| Crystal | Case | Functional | Remark | Result |
|---|---|---|---|---|
| amorphous ternary oxide containing gallium and zinc in a mole ratio of 2 to 1 | Ga atom (neighbours O at 1.84, 1.90, 2.04 and 2.18 Å; H at 1.55 Å; nearest metal Ga at 2.85 Å; 1.55 Å from the defect) at an O vacancy holding one H (charge -1; as H on metal; the missing O was bonded to 3 Ga; nearest metals Ga at 1.7 Å, Ga at 1.8 Å, Ga at 2.2 Å, Zn at 2.9 Å and Ga at 3.1 Å) | r²SCAN | such values missed their lab check; a learned potential made the glass; metals trap two of the electrons | quadrupole coupling C_Q of ⁷¹Ga 25.2 MHz; field-gradient asymmetry η 0.47 |
| amorphous ternary oxide containing gallium and zinc in a mole ratio of 5 to 1 | Ga atom (bonded to 4 O; 2.43 Å from the defect) at interstitial H (charge +1; as a hydroxyl; nearest metals Ga at 2.4 Å, Ga at 2.4 Å, Ga at 2.4 Å, Ga at 2.5 Å and Ga at 2.9 Å) | HSE06 on r²SCAN geometries | such values missed their lab check; a learned potential made the glass | quadrupole coupling C_Q of ⁷¹Ga -24.3 MHz |
| amorphous ternary oxide containing indium and gallium in a mole ratio of 1 to 5 | Ga atom (bonded to 4 O and 1 H; to 4 O without the defect; 1.76 Å from the defect) at an O vacancy holding one H (charge +1; as H on metal; the missing O was bonded to 3 Ga; nearest metals Ga at 1.8 Å, Ga at 2.0 Å, Ga at 2.1 Å, Ga at 3.1 Å and Ga at 3.6 Å) | r²SCAN | such values missed their lab check; a learned potential made the glass | quadrupole coupling C_Q of ⁷¹Ga -20.2 MHz; field-gradient asymmetry η 0.50 |